Simulation summary

With r2SCAN meta-GGA, we obtain for NbVCO (space group R3m, rhombohedral) a cell volume per atom of 10.4 Å³ per atom. With r2SCAN meta-GGA, we obtain for a neutral Cu interstitial in WO3 (space group P4/nmm) (32-atom cell, O-rich) a formation energy of 1.33 eV. Calculations on Hf₄CN₃ (space group Pm3̄m, cubic) with DFT (PBE) yield a compression modulus of 263 GPa. With PET-MAD-S 1.6 (machine-learned potential), we obtain for a (010)-oriented surface of příbramite (copper antimony diselenide) (space group Pnma, orthorhombic) (film thickness 8.1 Å) a surface energy per unit area of 0.25 J m-2. Calculations on a β-germanium(IV) nitride(0001) slab (film thickness 4.7 Å) with PBE0@PBE yield an E_vac − E_VBM of 7.31 eV. With DFT (PBEsol), we obtain for substitutional Li on the Ni site (site 4 of 4) in MnFe₂Ni₉ (space group P4/mmm, tetragonal) (11.1% Li-doped) a D(E) averaged from about 0.4 eV below to about 0.4 eV above EF of 0.827 states/eV per atom, a degree of spin polarisation around EF of -33.94 %, a total magnetic moment per cell of 13.42 μB and a largest single-site spin moment (m_max) of 3.259 μB. With DFT (PBEsol), we obtain for a neutral Hf vacancy defect (14-fold site) in Hf₂Mn (space group Fd3̄m, cubic) (supercell of 24 atoms, under hafnium-rich conditions) a formation energy of 3.70 eV. Calculations on neutral antisite P on the B sublattice (4-fold site) in B₂NP (space group P3m1, trigonal) (cell size N_atoms = 36) with LAK (remark: doubtful) yield a total magnetic moment per cell of 0.222 μB and a largest single-site spin moment (m_max) of 0.042 μB.